r2SCAN meta-GGA gives Nb3PSe3 (P63/m) a states at the Fermi level of 0.43 per eV per atom.